Calculated properties

compound & symmetry & method & result \\
\hline
Cu$_{3}$Pt$_{2}$ & R$\bar{3}$m, rhombohedral & SevenNet-l3i5 (machine-learned potential) & c$_{44}$ 50.50 GPa; Poisson's ratio (Voigt–Reuss–Hill average) 0.353; longitudinal acoustic velocity (polycrystalline average) 4.361 km/s; transverse elastic wave velocity in the polycrystal 2.077 km/s; elastic Debye temperature θ$_{D}$ 291.2 K \\
Sc$_{2}$Y$_{5}$LaO$_{12}$ & P1, triclinic & DFT-r2SCAN & CBM effective mass 0.64 m_0 \\
W$_{5}$Ta$_{4}$ & P$\bar{3}$m1, trigonal & PET-OMat-S (machine-learned potential) & wavenumber of the lowest-lying optical phonon at the Brillouin zone centre (negative if imaginary) 95.85 cm-1 \\
Cd$_{4}$BeSe$_{2}$Te$_{3}$ & Cm, monoclinic & DFT-HSE06 & calculated minimum direct band gap 1.491 eV \\
ordered GaP$_{0.8}$Sb$_{0.2}$ & R3m, rhombohedral & DFT-r2SCAN & lattice constant a 3.949 Å; lattice constant c 48.50 Å; crystallographic density D$_{x}$ 4.519 g/cm3; nearest-neighbor distance averaged over all atoms 2.381 Å; shortest center-to-vertex distance in the P coordination polyhedron 2.342 Å; distance from P to its farthest first-shell neighbor 2.401 Å \\
Al$_{5}$Sb$_{3}$O$_{3}$ & Pmm2, orthorhombic & DFT-PBEsol & calculated bandgap energy 0.00 eV \\
Sb$_{2}$Ti$_{4}$O$_{11}$ & C2/m, monoclinic & DFT-r2SCAN & atomic volume 12.1 A^3/atom \\
ZnRb$_{4}$P$_{2}$ & R$\bar{3}$m, rhombohedral & DFT-r2SCAN & ΔH$_{f}$ -0.50 eV atom⁻¹ \\